Neutral Te on the Pb site in trigonal CdPb2Se2Te (P-3m1) (24-atom supercell, referenced to the pure elements) was studied in vdW-DF-cx (remark: doubtful: it includes the strain energy of another functional's geometry), where its E_f equals 1.65 eV.

A neutral La vacancy in LaBrI2 (P21/m) (32-atom cell, from the pure elements) was studied in HSE06 (remark: doubtful: it includes the strain energy of another functional's geometry), where its E_f equals 10.02 eV.

A neutral vacant S site (next to 3 Al and 1 Zn) in tetragonal Al5ZnS8 (I-4m2) (28-atom supercell, referenced to the pure elements) was studied in PBEsol, where its E_f equals 3.44 eV.

Within PBEsol, a neutral H interstitial defect in tetragonal Al2AuTi3 (P4/mmm) (24-atom supercell, referenced to the pure elements) is found to have an E_f of -0.29 eV.